We ran DFT-HSE06 on Mg2Mn2S3Se (space group Cm) (+2% uniaxial strain along [001]) and found that its lattice constant a is 6.906 Å, its lattice constant b is 4.037 Å, its lattice constant c is 13.71 Å, its density is 2.951 g/cm³, its mean distance to the nearest neighbour is 2.461 Å and its shortest distance from Mn to its first shell of neighbours is 2.449 Å.
When Mg3PN3 (space group P63/mmc, no. 194) is calculated with OFR2, the calculated band gap is 0.00 eV.
When AgRbCs4O2Se (space group P4/mmm, no. 123) is calculated with DFT-r2SCAN (remark: doubtful), the hole mass (harmonic mean over directions) is 1.669 m_e.
We ran r2SCAN+rVV10 on Pb3GeSe4 (space group C2/m) and found that its density is 6.976 g/cm³, its mean distance to the nearest neighbour is 2.653 Å, its lattice constant a is 13.95 Å, its lattice constant b is 8.137 Å, its lattice constant c is 9.610 Å and its β of the conventional cell is 118.1 °.
When GaInFe6B (space group P-6, no. 174) (non-spin-polarized) is calculated with RPA@PBEsol (remark: doubtful: it includes the strain energy of another functional's geometry), the energy relative to the ferromagnetic start is 472.4 meV per Fe atom.
We ran DFT-r2SCAN on Zr4HfAlN6 (space group C2/m) and found that its mean distance from the Al site to its 4 nearest neighbours is 1.949 Å.
We ran MACE-MPA-0 (machine-learned potential) on Ca2LiGe3Al4 (space group P-4m2) and found that its elastic constant C44 is 5.33 GPa, its Poisson's ratio (Hill average) is 0.380, its longitudinal speed of sound in a polycrystal is 4.359 km/s, its transverse speed of sound in a polycrystal is 1.916 km/s and its elastic Debye temperature is 236.6 K.
When Cu6SrF8 (space group R-3, no. 148) is calculated with DFT-r2SCAN, the calculated band gap is 0.57 eV.